Simulation summary

| crystal | space group | system | functional | result |
|---|---|---|---|---|
| C | Fd-3m | Ge on C's site next to N on C's site, charge 0, spin 1/2, about Cs symmetry, nucleus: C with 4 C at 1.54 to 1.55 Å, 2.52 Å from the atom with the most spin, mean of 2 alike | PBEsol on HSE06 geometries | carbon-13 contact hyperfine coupling 11.2 MHz; dipolar part of the ¹³C hyperfine interaction, (A∥ − A_iso)/2 1.10 MHz; local spin population from Voronoi analysis 0.009 electrons |
| 4H-SiC | P63mc | F on C's site next to vanadium (V, which isn't a vacancy) on Si's site, 4H polytype, charge +2, spin 1, on the hexagonal site of C and the quasi-cubic site of Si, about C1 symmetry, nucleus: C with 3 Si at 1.85 to 1.86 Å and 1 V at 2.00 Å, 2.0 Å from the atom with the most spin | HSE06 | carbon-13 contact hyperfine coupling -14.1 MHz; dipolar part of the ¹³C hyperfine interaction, (A∥ − A_iso)/2 0.34 MHz; local spin population from Voronoi analysis -0.014 electrons; integrated s spin density inside the atomic PAW sphere -0.005 electrons; Np↑ − Np↓ in the atom's PAW sphere -0.024 electrons |